Co substituting for Os at the I2 intrinsic stacking fault on (0001) in hexagonal Os (P6₃/mmc, hexagonal) was studied in r²SCAN (remark: this method missed its lab check; the reference site may not be converged), where its Δγ per 1% of sites (dilute random solution estimate) equals -10.7 mJ/m².